Simulation summary

At the DFT (PBEsol) level, tetragonal PbSnHf2O6 (P4/mmm) (remark: doubtful) shows a CBM effective mass of 0.25 m0.